DFT results

Compound  Symmetry  Case  Theory  Computed VBM–CBM gap [eV]  experimental value
ZrSiO4  I41/amd  +3% biaxial strain in the (100) plane, other dimensions held  HSE06@PBE  6.42  unstrained ZrSiO4 (body-centred tetragonal, I41/amd): band gap 6.5 eV (approximate)
In2GaAlN4  I-4, #82  -  HSE06@PBE  2.04  -
HfZrO4 (hafnium zirconate)  P21/c, #14  -  PBE  3.79  -
CuZr  Cm, #8  +0.5% biaxial strain in the (001) plane  PBEsol  0.00  -